First-principles data

When the (010) surface of orthorhombic Ga2 In1 P2 Sb1 (Imm2, orthorhombic) (t_film = 8.2 Å) is calculated with HSE06 hybrid DFT, the surface energy per unit area is 0.61 J/m².
We ran HSE06 hybrid DFT on the (101) surface of Pt4PdNi5 (P4/mmm) (10.6 Å film) (remark: doubtful: it includes the strain energy of another functional's geometry) and found that its surface energy per unit area is 1.63 J/m².
We ran MACE-MPA-0 (machine-learned potential) on the (11-20) surface of hexagonal U-Cu-Ga compound UCuGa (P6_3/mmc, hexagonal) (t_film = 4.6 Å) and found that its surface energy per unit area is 1.30 J/m².
When the (001) surface of CrPd5Au6 (Immm) (6.0 Å film) is calculated with r2SCAN meta-GGA (remark: not the ground state), the surface energy per unit area is 1.39 J/m².
When the (001) surface of CV2 (Pbcn) (5.0 Å film) is calculated with HSE06 hybrid DFT (remark: doubtful: it includes the strain energy of another functional's geometry), the surface energy per unit area is 3.44 J/m².
We ran PET-OMAD-S (machine-learned potential) on the (100) surface of BaRuZnP (P4/nmm) (5.9 Å film) and found that its surface energy per unit area is 0.94 J/m².
When the (001) surface of monoclinic iron silver sulfide (Fe2AgS3) (P2_1/c, monoclinic) (t_film = 10.6 Å) is calculated with DFT (PBEsol) (remark: doubtful), the surface energy per unit area is 0.52 J/m².
We ran BEEF-vdW on the (110) surface of Mo5Ir4Rh (P4/mmm) (7.7 Å film) (remark: doubtful: it includes the strain energy of another functional's geometry) and found that its surface energy per unit area is 3.11 J/m².
We ran r2SCAN meta-GGA on the (110) surface of monoclinic rubidium telluride (Rb2Te5) (C2/m, monoclinic) (t_film = 13.5 Å) and found that its surface energy per unit area is 0.14 J/m².
We ran HSE06 hybrid DFT on the (110) surface of inverse Heusler Fe2CoSi (t_film = 7.8 Å) (remark: doubtful: it includes the strain energy of another functional's geometry) and found that its surface energy per unit area is 1.54 J/m².
We ran r2SCAN meta-GGA on the (110) surface of tetragonal Au-Cu compound Au5Cu3 (P4/mmm, tetragonal) (t_film = 6.0 Å) and found that its surface energy per unit area is 1.24 J/m².
When the (10-10) surface of LaPdSn (P-62m) (13.1 Å film) is calculated with r2SCAN meta-GGA, the surface energy per unit area is 1.11 J/m².
When the (110) surface of tetragonal Y-Pd-Cu compound Y3PdCu2 (P4/mmm, tetragonal) (t_film = 7.3 Å) is calculated with r2SCAN meta-GGA, the surface energy per unit area is 1.17 J/m².
When the (10-11) surface of hexagonal Au-Ag-Ga compound Au3Ag3Ga (P6_3/m, hexagonal) (t_film = 7.6 Å) is calculated with r2SCAN meta-GGA (remark: doubtful: it includes the strain energy of another functional's geometry), the surface energy per unit area is 1.07 J/m².
We ran MACE-MPA-0 (machine-learned potential) on the (110) surface of Pd2ZnIn (Fm-3m) (4.4 Å film) and found that its surface energy per unit area is 0.85 J/m².
We ran WC on the (110) surface of tetragonal Hf-Mn-Ag compound Hf3Mn2Ag (P4/mmm, tetragonal) (t_film = 6.6 Å) (remark: doubtful: it includes the strain energy of another functional's geometry) and found that its surface energy per unit area is 2.24 J/m².
We ran DFT (PBEsol) on the (101) surface of tetragonal Ti-Fe-Rh compound Ti3FeRh2 (P4/mmm, tetragonal) (t_film = 8.4 Å) and found that its surface energy per unit area is 2.63 J/m².
We ran SevenNet-0 (machine-learned potential) on the (110) surface of orthorhombic chromium carbide (Cr3C2) (Cmcm, orthorhombic) (t_film = 8.0 Å) and found that its surface energy per unit area is 2.62 J/m².
When the (100) surface of CaIrB (C2/m) (7.0 Å film) is calculated with r2SCAN meta-GGA, the surface energy per unit area is 1.96 J/m².
When the (100) surface of orthorhombic As1 Cr1 Te1 (Pca2_1, orthorhombic) (t_film = 6.3 Å) is calculated with PET-OMat-S (machine-learned potential), the surface energy per unit area is 0.55 J/m².
We ran HSE06 hybrid DFT on the (110) surface of tetragonal Y-Pt-Au compound Y5PtAu4 (P4/mmm, tetragonal) (t_film = 7.5 Å) (remark: doubtful: it includes the strain energy of another functional's geometry) and found that its surface energy per unit area is 1.08 J/m².
We ran vdW-DF-cx on the (110) surface of tetragonal Y-Sc-Ag-Cu compound YScAgCu (P4mm, tetragonal) (t_film = 11.9 Å) (remark: doubtful: it includes the strain energy of another functional's geometry) and found that its surface energy per unit area is 1.47 J/m².
We ran vdW-DF3-opt1 on the (001) surface of SrLa4Se5 (I4/mmm) (15.1 Å film) (remark: doubtful: it includes the strain energy of another functional's geometry) and found that its surface energy per unit area is 0.69 J/m².
When the (110) surface of orthorhombic tantalum platinum silicide (TaPt2Si3) (Pmc2_1, orthorhombic) (t_film = 10.0 Å) is calculated with HISS (remark: doubtful: it includes the strain energy of another functional's geometry), the surface energy per unit area is 2.07 J/m².
We ran r²SCAN+rVV10 on the (100) surface of orthorhombic Cs1 H1 O1 (Pnma, orthorhombic) (t_film = 8.8 Å) and found that its surface energy per unit area is 0.35 J/m².
We ran DFT (PBEsol) on the (001) surface of orthorhombic calcium oxide (CaO2) (Immm, orthorhombic) (t_film = 9.1 Å) and found that its surface energy per unit area is 0.75 J/m².
We ran DFT (PBEsol) on the (110) surface of tetragonal Fe-Pt-Pd-Ni compound Fe2PtPdNi2 (P4/mmm, tetragonal) (t_film = 5.6 Å) and found that its surface energy per unit area is 2.30 J/m².
We ran PET-MAD-S 1.6 (machine-learned potential) on the (110) surface of orthorhombic beryllium zinc sulfide (BeZnS2) (Pmn2_1, orthorhombic) (t_film = 9.7 Å) and found that its surface energy per unit area is 1.14 J/m².
When the (100) surface of tetragonal hafnium titanium nickel silicide (HfTiNiSi2) (I-4m2, tetragonal) (t_film = 9.5 Å) is calculated with r²SCAN+rVV10, the surface energy per unit area is 1.95 J/m².
When the (110) surface of cubic Li-Sc-Pd-Sn compound LiScPdSn (F-43m, cubic) (t_film = 11.4 Å) is calculated with r2SCAN meta-GGA, the surface energy per unit area is 1.18 J/m².
We ran HSE06 hybrid DFT on the (100) surface of Pt7Sn3 (C2/m) (22.8 Å film) (remark: doubtful: it includes the strain energy of another functional's geometry) and found that its surface energy per unit area is 1.08 J/m².
We ran r²SCAN+SOC on the (100) surface of tetragonal calcium iridium platinum silicide (CaIrPtSi2) (P4/nmm, tetragonal) (t_film = 8.2 Å) and found that its surface energy per unit area is 1.58 J/m².